Computed values

## amorphous HfO2 with 6.7 OH per nm², surface O atom (bonded to 2 Hf, and to O of the adsorbate; 2.2 Å below the adsorbate-free surface's top heavy atom) beside adsorbed atomic O, coverage 0.84 per nm²
r2SCAN+rVV10 results
remark: one small patch, and a learned potential made the glass; a bond of the surface opens
smallest bonded O–Hf distance: 2.19 Å
distance from O to its farthest bonded Hf neighbor: 2.22 Å
d(O_surf–O_ads): 1.47 Å